cubic boron nitride in F-43m, #216, primary knock-on nitrogen atom, 184-atom simulation box at 0 K, one trajectory at recoil energy 29.7 eV, 4 bonded B neighbours, knock-on direction tilted approx. 3° from [110] and 33° from the direction towards one of them, N atom 2.5 Å forward along the recoil axis and 0.1 Å off it | r2SCAN molecular dynamics | number of vacant B sites left 0.00 | number of vacant N sites left 1 | number of atoms left out of place (interstitial, shifted or on another element's site) 2 | number of atoms that took a like atom's site 0.00 | final distance of the struck atom from its site 2.2 Å